First-principles data

Crystal & Space group & Method & Remark & Lowest Γ-point phonon frequency excluding acoustic modes (imaginary reported as negative) [cm^-1] \\
\hline
orthorhombic Ag7Al3 & Pmm2 & PBEsol & - & 25.16 \\
Ta3V3Rh2 & R32 & PBEsol & - & 101.6 \\
tetragonal Ir4Rh4Ni & I4/mmm & PBEsol & - & 129.0 \\
tetragonal Mg4Pd5Cu & P4/mmm & PBEsol & - & 62.23 \\
monoclinic ScAu8Ga2 & C2/m & PET-OMat-S (machine-learned potential) & - & 29.37 \\
monoclinic Ca2Ru3O8 & C2/m & PBEsol & doubtful & 118.7 \\
orthorhombic ScFeCo2Sb2 & Pmn21 & MACE-MPA-0 (machine-learned potential) & - & 71.22 \\
rhombohedral Ti3TaC2N2 & R-3m & PBEsol & - & 134.1 \\
monoclinic Cu2HfSSe2 & C2/m & PBEsol & - & 40.50 \\
Hf2ZrC2N & P-3m1 & PET-OMat-S (machine-learned potential) & - & 94.78 \\
tetragonal Sr2SbBr & I41/amd & LDA & - & 50.13 \\
rhombohedral YSc3Ni4 & R-3m & PBEsol & - & 95.73 \\
WTiO4 & P21212 & PBEsol & - & -138.2 \\
monoclinic SrMg3SnN4 & Cm & PET-OMAD-S (machine-learned potential) & - & 46.63 \\
monoclinic HgN2 & C2/m & r²SCAN & - & -56.08 \\
trigonal SnGeSiO6 & P312 & MACE-MPA-0 (machine-learned potential) & - & 198.0 \\